Simulation summary

[HSE06] Cu7Si2 (P-3m1, No. 164): theoretical electronic band gap = 0.00 eV
[rev-vdW-DF2] HfZrSnS6 (R-3): mh* (harmonic average over directions) = 0.646 m0
[rev-vdW-DF2] cinnabar-type HgSe, at 0.5 GPa: lowest zone-centre optic mode frequency (negative when imaginary) = 29.80 1/cm
[r2SCAN] RhMoO5 (Amm2, No. 38), at 2 GPa: average DOS within approximately ±0.2 eV of the Fermi level = 0.307 states/eV per atom
[HSE06+D3] Ga3Se2S (P3m1, No. 156), +1.5% biaxial strain parallel to (0001): theoretical electronic band gap = 1.58 eV
[PBEsol] FeCuSbAsS6 (R3, No. 146): enthalpy of formation = -0.22 eV per atom
[PET-OMat-S (machine-learned potential)] Hf3Fe2Ni (P4/mmm, No. 123): mean atomic volume = 15.6 Å³ per atom
[PBEsol] U2Rh2Ga (P4/mbm): ρ_calc = 13.32 g/cm^3, mean nearest-neighbor separation = 2.681 Å, lattice parameter a = 7.190 Å, unit cell dimension c = 3.625 Å, mean distance between the rhodium site and the 9 closest atoms = 2.803 Å